According to r²SCAN+rVV10, the reaction O-H* + BF3 → O-BF2* + HF (first ligand exchange) on hydroxylated α-Al₂O₃(0001) surface bearing 15.3 bridging OH per nm² (1.37 nm² supercell) has a shift in the cell's dipole toward the vacuum after the step and purge of any gaseous product, referenced to the pre-step surface of -0.34 e Å.
According to r²SCAN+rVV10, the etch step (*Si)GeI3 + H2O(g) → *SiH + GeI3(OH)(g) (H2O breaking the last Ge-Si back bond) on Si(111) with a single hydrogen atom chemisorbed on each first-layer silicon atom (1.15 nm² surface cell) (remark: a structure isn't fully relaxed) has a change in surface-normal dipole per cell at the TS vs. the pre-reaction surface (outward positive) of 0.31 e Å, a Hirshfeld charge on the reacting Si atom at the transition state of -0.05 e, a Hirshfeld charge on the reacting Ge atom at the transition state of 0.28 e, a Hirshfeld charge on the reacting O atom at the transition state of -0.17 e and a Hirshfeld charge on the reacting H atom at the transition state of 0.08 e.
At the r²SCAN+rVV10 level, the etch step (*Ge)(*GeH)2Ge(OCH3) + HCl(g) → (*Ge)(*GeH)GeCl(OCH3) + *GeH2 (HCl breaking the Ge-Ge chain bond) on Ge(110), with one H on each top Ge atom (1.36 nm² cell) shows a change in surface-normal dipole per cell at the TS vs. the pre-reaction surface (outward positive) of -0.54 e Å, a Hirshfeld charge on the reacting Cl atom at the transition state of -0.29 e, a Hirshfeld charge on the reacting H atom at the transition state of -0.04 e and a shift in the cell's outward dipole moment in the adsorbed-product state, referenced to the surface before the step of -0.15 e Å.
At the r²SCAN+rVV10 level, the etch step F2(g) → F (on a further Ge) + F (on the site's neighbour Si and a further Ge), with the surface's Si-Ge parted (the first reaction of F2 near the Si-Si back bond of (*Si)2SiF2; once the site has reacted with 1 F2) on Si0.5Ge0.5(100)-(2×1), with one F on each dimer atom (near the site: one Si that starts bonded to Si at 2.33, Ge at 2.39, Ge at 2.39 and Ge at 2.40 Å, 1.22 nm² cell) (remark: one random arrangement of the alloy) shows a change in surface-normal dipole per cell at the TS vs. the pre-reaction surface (outward positive) of 0.00 e Å, a Hirshfeld charge on the reacting Si atom at the transition state of -0.01 e and a shift in the cell's outward dipole moment in the adsorbed-product state, referenced to the surface before the step of 0.04 e Å.
At the r²SCAN+rVV10 level, the reaction O-H* + GeCl4 + H2O → O-GeCl3* + HCl + H2O (first ligand exchange) on α-cristobalite SiO2(101) with 4.9 single silanols per nm² (1.63 nm² cell) shows a shift in the cell's dipole toward the vacuum after the step and purge of any gaseous product, referenced to the pre-step surface of 0.15 e Å.